DFT results

PBEsol predicts that Ca1 In4 Sb2 [C2/m, #12] has an average distance from Sb to its 12 nearest neighbors of 3.367 angstrom.